crystal & space group & functional & result \\
\hline
Bi3Te2Cl10 & P-1 & r2SCAN+rVV10 & formation energy per atom -1.04 eV per atom \\
ZnWO2Cl4 & Cm & optB86b-vdW & total magnetic moment per atom 0.00 Bohr magnetons per atom \\